Simulation summary

## free-standing fluorite (Fm-3m) CeO2(110) slab with 8 cation layers, with 2 adsorbed H2O per face in a 42 Å² surface unit cell
r²SCAN on r²SCAN+rVV10 geometries results
remark: not checked against measurements
energy relative to the bulk cubic (fluorite, Fm-3m) phase and free H2O at 0 K: 130.3 meV per cation